{"compound": "aluminium nitride", "system": "Be substitutional on Al, charge state -1, free-carrier scattering neglected, defect concentration 1 × 10²⁰ cm⁻³, T = 300 K, RTA", "method": "HSE06 (partly with r2SCAN force constants) + T-matrix and Boltzmann transport", "remark": "the same calculation in r2SCAN missed its lab check on dopants that give free carriers; the defect's scattering is probably a little low", "phonon frequency (below which 50% of the heat is carried) [THz]": 4.3, "phonon mean free path (below which 50% of the heat is carried) [nm]": 410}
{"compound": "non-crystalline In-Ga oxide of metal composition In:Ga = 3:1", "system": "O atom (bonded to 4 In at 2.17 to 2.35 Å), melt-quench model no. 3, without defects", "method": "LAK on r2SCAN geometries", "remark": "such values missed their lab check; a learned potential made the glass", "quadrupole coupling C_Q of ¹⁷O [MHz]": 2.19}
{"compound": "amorphous InGaZnO_x (In/Ga/Zn molar ratio 2/2/1)", "system": "O atom (neighbours Ga at 1.93 Å (which has 6 O), In at 2.14 Å (6 O), In at 2.17 Å (5 O), In at 2.27 Å (6 O); 2.45 Å from the defect) at interstitial H (charge -1; as H on metal; nearest metals Zn at 1.9 Å, In at 1.9 Å, In at 2.1 Å, In at 3.2 Å and In at 3.3 Å)", "method": "r2SCAN", "remark": "such values missed their lab check; a learned potential made the glass; usually not the lowest form at this charge", "quadrupole coupling C_Q of ¹⁷O [MHz]": 1.39, "field-gradient asymmetry η": 0.46}
{"compound": "amorphous SiO2 film surface with an areal OH density of 4.1/nm²", "system": "reaction O-H* + Hf(MeCp)2Me(OMe) → O-Hf(MeCp)2Me* + MeOH (Hf(MeCp)2Me(OMe) = methoxo(methyl)bis(methylcyclopentadienyl)hafnium) at a full inhibitor layer of trimethoxy(propyl)silane (bound by Si(nPr)(OMe)3 + H* → SiC5H13O2* + CH4O; 2.8 per nm²), surface cell area 1.45 nm², p = 10 Pa", "method": "transition-state theory on HSE06-D3(BJ)//r2SCAN+rVV10", "remark": "not checked against measurements; from a constrained structure, not a true saddle; one patch of a glass that a learned potential made; the final products' energy is unknown; the slab has a lower form; with estimated vibrations", "log10 of the net rate per site in s⁻¹, ignoring competing reactions (150 °C)": -50.6, "log10 of the net rate per site in s⁻¹, ignoring competing reactions (250 °C)": -41.9, "log10 of the net rate per site in s⁻¹, ignoring competing reactions (350 °C)": -35.9}
{"compound": "a-InGaZnO4", "system": "O atom (bonded to 3 In and 1 Ga at 1.99 to 2.35 Å), melt-quench model no. 7, without defects", "method": "HSE06 on r2SCAN geometries", "remark": "such values missed their lab check; a learned potential made the glass", "quadrupole coupling C_Q of ¹⁷O [MHz]": 3.65}
{"compound": "fluorine substituting for oxygen in amorphous indium gallium oxide with In:Ga = 1:2", "system": "O site with Ga–O = 1.84 Å and In–O = 2.11, 2.19 Å before defect formation", "method": "HSE06", "remark": "a learned potential made the glass; not checked against measurements; one site in one model", "reaction energy of filling the O vacancy (negative if favourable) (from ½F2, charge 0 when empty and +1 when filled, Fermi level at the conduction band minimum) [eV]": -3.85, "reaction energy of filling the O vacancy (negative if favourable) (from ½F2, charge +2 when empty and +1 when filled, Fermi level at the conduction band minimum) [eV]": -5.31}
{"compound": "H atom elimination from WHCl2 upon gas-phase electron capture to leave the WCl2⁻ anion", "method": "ωB97M-V//ωB97X-D3(BJ)", "remark": "not checked against measurements; a ground state's spin is unsure", "thermochemical threshold energy at 0 K [eV]": 0.86}
{"compound": "clean (0001) face of Al2O3 in the alpha phase", "system": "Mo atom (in Cl4Mo; bonded to 4 Cl, and to 3 O of the surface) of the adsorbed product of the step MoCl5 → MoCl4* + Cl*, 0.73 nm⁻² coverage", "method": "r2SCAN ΔSCF on r2SCAN+rVV10 geometries", "remark": "not checked against measurements; the product may have lower forms; less sure, as electrons probably drifted into a level that the hole pulls down; about the mean of a spin-split line; functionals disagree widely; less sure for a transition metal in a compound", "core-level Mo 3d5/2 binding-energy shift (relative to Mo bonded to 6 C in gaseous hexacarbonylmolybdenum) [eV]": 2.05, "final-state (screening) part of the Mo 3d5/2 shift (relative to Mo bonded to 6 C in gaseous hexacarbonylmolybdenum) [eV]": -1.34}
{"compound": "free-standing (111) slab of polar orthorhombic (Pca21) HfO2 with 5 cation layers", "system": "c-axis polarization, 1 HCl added to each side of the slab, in-plane cell area 45 Å²", "method": "one-shot HSE06 on r2SCAN+rVV10 orbitals and geometries", "remark": "not checked against measurements; sensitive to the arrangement of H", "change in ionisation energy from the bare film (from the bulk band edge, mean of both faces) [eV]": 0.65}
{"compound": "a shorted capacitor of tetragonal (P4mm) BaTiO3 (001) between SrO-ended SrRuO3(001) electrodes", "system": "17 cation planes thick, ending in TiO2, cubic perovskite SrRuO3 strained to fit the film, abrupt single-domain model, with Zr in place of all the outermost cations at its top interface", "method": "PBEsol on r2SCAN+rVV10 geometries", "remark": "not checked against measurements; a band edge is near the Fermi level in r2SCAN+rVV10, so carriers may spill into the film; such voltages were far off in lab checks, mostly with the wrong sign", "built-in voltage (top electron barrier minus bottom, at zero displacement field) [V]": 0.01}
{"compound": "Cl⁻ formation from gaseous TiCl4 by electron-induced ion-pair dissociation, leaving TiCl3⁺", "method": "PBE0-D3(BJ)//ωB97X-D3(BJ)", "remark": "not checked against measurements", "thermochemical threshold energy at 0 K [eV]": 9.25}
{"compound": "Si–Cl bond cleavage in SiCl2(OH)-Cl by HF2⁻ in aqueous solution", "system": "3 additional explicit H₂O, etchant at 1 mol L⁻¹, associative reaction path", "method": "PBE0-D3(BJ)/SMD//B3LYP-D4", "remark": "this method missed its lab check", "Gibbs energy of the reactant complex relative to the separated reactants (25 °C) [kJ/mol]": 13.8, "Gibbs energy of the first transition state relative to the separated reactants (Si-F forms and H transfer, 25 °C) [kJ/mol]": 36.8, "Gibbs energy of the intermediate relative to the separated reactants (adduct, 25 °C) [kJ/mol]": -18.5, "Gibbs energy of the second transition state relative to the separated reactants (Si-Cl breaks, 25 °C) [kJ/mol]": -10.0, "Gibbs energy of the product complex relative to the separated reactants (25 °C) [kJ/mol]": -69.8}